Calculated properties

Within r²SCAN, CeGdO₂Te (space group #107) is found to have a mean Ce Bader volume of 19.2 Å^3, a mean Gd Bader volume of 16.4 Å^3, a mean O Bader volume of 13.2 Å^3 and a mean Te Bader volume of 41.4 Å^3.

ScHf2Sn2 (space group P4/mbm) was studied in r²SCAN, where its mean Sc Bader volume equals 13.3 Å^3, its mean Hf Bader volume equals 19.7 Å^3 and its mean Sn Bader volume equals 30.0 Å^3.

HfCrSi (space group #129) was studied in r²SCAN, where its mean Hf Bader volume equals 14.9 Å^3, its mean Cr Bader volume equals 12.4 Å^3 and its mean Si Bader volume equals 20.8 Å^3.

Ca₃CdBr₆Cl₂ (space group #12) was studied in r²SCAN+rVV10, where its mean Ca Bader volume equals 13.6 Å^3, its mean Cd Bader volume equals 16.9 Å^3, its mean Br Bader volume equals 38.4 Å^3 and its mean Cl Bader volume equals 34.8 Å^3.

NaCd₂PuO₆ (space group #146) was studied in r²SCAN+U, where its mean Na Bader volume equals 7.9 Å^3, its mean Cd Bader volume equals 15.3 Å^3, its mean Pu Bader volume equals 12.9 Å^3 and its mean O Bader volume equals 14.4 Å^3.

Sr₃Ni₂Ga₃ (space group #63) was studied in r²SCAN, where its mean Sr Bader volume equals 21.0 Å^3, its mean Ni Bader volume equals 21.5 Å^3 and its mean Ga Bader volume equals 27.6 Å^3.

CrAu₁₄In (space group #38) was studied in r²SCAN, where its mean Cr Bader volume equals 11.8 Å^3, its mean Au Bader volume equals 18.2 Å^3 and its mean In Bader volume equals 15.5 Å^3.

Within r²SCAN+rVV10, C₈H₁₂BClN₄Se₂Zn (space group #2) is found to have a mean Cl Bader volume of 35.2 Å^3.

Ti6O (space group Cmmm) was studied in r²SCAN, where its mean Ti Bader volume equals 15.6 Å^3 and its mean O Bader volume equals 9.8 Å^3.

Ca₂PdAu₃Al₄ (space group #115) was studied in r²SCAN, where its mean Ca Bader volume equals 14.2 Å^3, its mean Pd Bader volume equals 26.3 Å^3, its mean Au Bader volume equals 35.3 Å^3 and its mean Al Bader volume equals 9.3 Å^3.

Within r²SCAN+rVV10, Sr₂CdSnCl₈ (space group #10) is found to have a mean Sr Bader volume of 18.8 Å^3, a mean Cd Bader volume of 16.2 Å^3, a mean Sn Bader volume of 23.0 Å^3 and a mean Cl Bader volume of 33.9 Å^3.

Within r²SCAN, Sc₂Pt₂SbAs (space group #6) is found to have a mean Sc Bader volume of 11.0 Å^3, a mean Pt Bader volume of 25.4 Å^3, a mean Sb Bader volume of 25.7 Å^3 and a mean As Bader volume of 23.2 Å^3.

Within r²SCAN+rVV10, Sr₅PbBr₁₂ (space group #12) is found to have a mean Sr Bader volume of 19.8 Å^3, a mean Pb Bader volume of 25.5 Å^3 and a mean Br Bader volume of 42.8 Å^3.

Ti₆Sn₂N (space group #225) was studied in r²SCAN, where its mean Ti Bader volume equals 12.7 Å^3, its mean Sn Bader volume equals 28.3 Å^3 and its mean N Bader volume equals 12.1 Å^3.

Sr₂AuP (space group #11) was studied in r²SCAN+rVV10, where its mean Sr Bader volume equals 19.6 Å^3, its mean Au Bader volume equals 35.0 Å^3 and its mean P Bader volume equals 35.7 Å^3.

Y3Fe4Ge4 (space group C2/m) was studied in r²SCAN, where its mean Y Bader volume equals 15.2 Å^3, its mean Fe Bader volume equals 14.8 Å^3 and its mean Ge Bader volume equals 22.6 Å^3.

Within r²SCAN, Sr₂MgPd₃Ge₄ (space group #115) is found to have a mean Sr Bader volume of 18.6 Å^3, a mean Mg Bader volume of 6.6 Å^3, a mean Pd Bader volume of 23.0 Å^3 and a mean Ge Bader volume of 22.9 Å^3.

Within r²SCAN, Zr₂Fe (space group #62) is found to have a mean Zr Bader volume of 17.1 Å^3 and a mean Fe Bader volume of 22.9 Å^3.

Nb2CuSn (space group P4/mmm) was studied in r²SCAN, where its mean Nb Bader volume equals 16.3 Å^3, its mean Cu Bader volume equals 15.1 Å^3 and its mean Sn Bader volume equals 21.0 Å^3.

NaCaVO₄ (space group #63) was studied in r²SCAN, where its mean Na Bader volume equals 8.8 Å^3, its mean Ca Bader volume equals 11.9 Å^3, its mean V Bader volume equals 7.6 Å^3 and its mean O Bader volume equals 17.1 Å^3.

Within r²SCAN+rVV10, La6SbP4 (space group Cmcm) is found to have a mean La Bader volume of 25.1 Å^3, a mean Sb Bader volume of 46.9 Å^3 and a mean P Bader volume of 32.6 Å^3.

Within r²SCAN+rVV10, Ba₄ZnBi₈ (space group #25) is found to have a mean Ba Bader volume of 28.8 Å^3, a mean Zn Bader volume of 18.5 Å^3 and a mean Bi Bader volume of 40.0 Å^3.

Na₃LiCuTeO₆ (space group #5) was studied in r²SCAN+U, where its mean Na Bader volume equals 7.8 Å^3, its mean Li Bader volume equals 3.1 Å^3, its mean Cu Bader volume equals 9.7 Å^3, its mean Te Bader volume equals 8.6 Å^3 and its mean O Bader volume equals 14.4 Å^3.

Within r²SCAN, SrAlSi (space group #187) is found to have a mean Sr Bader volume of 20.4 Å^3, a mean Al Bader volume of 15.5 Å^3 and a mean Si Bader volume of 38.9 Å^3.

cubic U₃Si was studied in r²SCAN, where its mean U Bader volume equals 19.7 Å^3 and its mean Si Bader volume equals 17.5 Å^3.

Within r²SCAN, SrAl2Si2 (space group Pnma) is found to have a mean Sr Bader volume of 19.9 Å^3, a mean Al Bader volume of 9.0 Å^3 and a mean Si Bader volume of 36.7 Å^3.

Within r²SCAN, Ti4AlC2 (space group Cmcm) is found to have a mean Ti Bader volume of 10.6 Å^3, a mean Al Bader volume of 22.4 Å^3 and a mean C Bader volume of 13.9 Å^3.

Sc₄Co (space group #141) was studied in r²SCAN, where its mean Sc Bader volume equals 18.6 Å^3 and its mean Co Bader volume equals 33.3 Å^3.

Within r²SCAN+U+rVV10, KCoScBr6 (space group C2) is found to have a mean K Bader volume of 21.9 Å^3, a mean Co Bader volume of 11.6 Å^3, a mean Sc Bader volume of 10.3 Å^3 and a mean Br Bader volume of 38.6 Å^3.

C₁₁H₁₀AuCl₄N (space group #2) was studied in r²SCAN+rVV10, where its mean N Bader volume equals 13.2 Å^3, its mean H Bader volume equals 5.7 Å^3, its mean Au Bader volume equals 19.8 Å^3, its mean C Bader volume equals 10.7 Å^3 and its mean Cl Bader volume equals 28.9 Å^3.

Within r²SCAN, Zr₃PdPt₂In₂Al (space group #38) is found to have a mean Zr Bader volume of 14.4 Å^3, a mean Pd Bader volume of 23.8 Å^3, a mean Pt Bader volume of 27.4 Å^3, a mean In Bader volume of 20.0 Å^3 and a mean Al Bader volume of 8.5 Å^3.

GdScBr₆ (space group #5) was studied in r²SCAN+rVV10, where its mean Gd Bader volume equals 16.9 Å^3, its mean Sc Bader volume equals 10.3 Å^3 and its mean Br Bader volume equals 38.6 Å^3.